r2SCAN+rVV10 predicts that C13H19NO4 [P21] has an incompressibility of 16 GPa.